orthorhombic Y3HfN4 (Cmmm) was studied in G₀W₀@r²SCAN (remark: a lower bound), where its lifetime of holes at 2 eV by G0W0 equals 32.9 fs and its inelastic mean free path of holes at 2 eV by G0W0 equals 13.0 nm.